Simulation summary

monoclinic Ti2VTe6 (titanium vanadium telluride) in #12 was studied in r2SCAN+rVV10, where its electrons per atom (filled shells, Ti 3d) equals 2.8, its band centre from the Fermi level (filled shells, Ti 3d) equals -2.20 eV, its electrons per atom (filled shells, V 3d) equals 3.9, its band centre from the Fermi level (filled shells, V 3d) equals -1.61 eV, its electrons per atom (filled shells, Te 5s) equals 1.8 and its band centre from the Fermi level (filled shells, Te 5s) equals -11.05 eV.

Within r²SCAN, hexagonal Mo4Mn3 intermetallic in #191 is found to have a permittivity at 633 nm (ε1) of -2.4 and a permittivity at 633 nm (ε2) of 33.